LDA predicts that C2PSnTi4 (11-20) in P-6m2, hexagonal (4.7 Å thick) has a density of states within about 0.2 eV of the Fermi energy of 0.682 states/eV per atom.

PBEsol gives Ga_Pb (site 4 of 4) in Pb4S3Se3Sn2 in P1, triclinic (1 out of 8) (remark: doubtful) a ΔE_sub of 0.74 eV.

vdW-DF-cx predicts that Ca2Cu3 intermetallic in P-3m1, trigonal has a formation energy from the elements of -0.02 eV/atom.

HSE06 gives Fe in P6/mmm, hexagonal a computed energy band gap of 0.00 eV. In experiments on Fe (Im-3m), the band gap is 0 eV (a metal, no gap).

WC gives V_Te^{×} in a sheet of Mo2NbSe4Te2 (27-atom simulation cell) (remark: doubtful) a work function Φ of 5.24 eV.

r2SCAN gives InNbO3 (indium niobium oxide) in R-3, rhombohedral (remark: doubtful: it includes the strain energy of another functional's geometry) a formation energy from the elements of -2.30 eV/atom.

PBEsol predicts that a (010)-oriented slab of Sr4RhAg intermetallic (approximately 14 Å thick, indexed in the ordered unit cell, with Ba on the outermost Sr sites) has a density of states within about 0.2 eV of the Fermi energy of 0.727 states/eV per atom.

MACE-MPA-0 (machine-learned potential) gives B_C in AlCHf3N in P-3m1, trigonal (1 out of 8) a ΔE_sub of 1.37 eV.

r2SCAN+D3(BJ) gives Cd3Mg2S3Te2 (11-20) in R3m, rhombohedral (4.3 Å thick) an ionization energy of 6.15 eV.

PBEsol gives W substituting for Pt in PtIn2 in Fm-3m (1 in 8) a ΔE_sub of 4.36 eV.

PBEsol predicts that a neutral Np-on-Al antisite in NpAl3 in Pm-3m (32-atom cell, Al-rich) has an E_form of 1.17 eV.

HSE06 predicts that a (1 1 0) slab of Hf2Au3Cu intermetallic in P4mm, tetragonal (7.4 Å thick) has a work function Φ of 4.46 eV.

PBEsol predicts that Sr2LaLuF10 (strontium lanthanum lutetium fluoride) in C2, monoclinic (remark: doubtful) has an orientationally averaged effective hole mass (harmonic average) of 5.721 m0.

HSE12s gives Sc3AgIn2 intermetallic in P-3m1, trigonal a density of states within about 0.4 eV of the Fermi energy of 0.548 states/eV per atom.

DD-RSH-CAM predicts that As substituting for Po (6-fold site) in RaPo3 in P4/mbm (1 in 24) has a computed max. energy gap near EF of 0.571 eV and a maximum atom-resolved spin moment of 0.233 μ_B.

MS-PBEl gives V_Si^{×} in ordered TaSi0.5Ge0.5 in Pmm2, orthorhombic (32-atom host supercell, chemical potentials taken from the elemental phases) (remark: doubtful: it includes the strain energy of another functional's geometry) an E_form of 2.58 eV.